Simulation summary

Formula & Case & Method & Remark & Result \\
\hline
amorphous phase of In-Ga-Zn-O with 2:1:1 cation stoichiometry & In atom (bonded to 5 O; 3.68 Å from the defect) at interstitial H (charge -1; as a hydroxyl; nearest metals Ga at 2.4 Å, Zn at 2.5 Å, In at 2.6 Å, Zn at 2.7 Å and Ga at 3.1 Å) & r2SCAN & not checked against measurements; a learned potential made the glass; metals trap two of the electrons, and in HSE06 such forms are almost never as stable as charge +1; includes a lasting rearrangement of the glass; without the cell's charged background, about 0.2 eV higher per unit of positive charge; with the core hole its sign may differ & initial-state In 1s core-level shift (CLS) from the mean In binding energy in the defect-free film -0.23 eV; ΔE_B(In 1s, initial state) with respect to the same site in the defect-free cell -0.05 eV \\
clean bixbyite Y₂O₃(111) & reaction Y* + 3 HCOOH(g) → Y vacancy holding 3 H + Y(HCOO)3(g) at a top Y atom (originally bonded to 5 O), 1.94 nm² cell & r2SCAN+rVV10 & this method missed its lab check on which materials etch & overall reaction energy per removed atom -0.90 eV \\
*SiH₃N(CH₃)₂ → *N(CH₃)₂ + *SiH₃ on the Si-terminated (10-12) facet of NbSi₂ & - & r2SCAN+rVV10//rev-vdW-DF2 & the same calculation in rev-vdW-DF2 missed its lab check; the saddle has no imaginary mode on a rigid slab; it probably has a faster way to split & activation barrier relative to the adsorbed reactant 0.38 eV; transition-state level on the energy profile, with the gas-phase reactant as zero -1.45 eV \\
gas-phase reaction Hf(OMe)3(OiPr) → Hf(OH)(OMe)3 + propene & - & ωB97M(2)//PBE0-D3(BJ) & not checked against measurements & 298 K reaction enthalpy 71.3 kJ/mol \\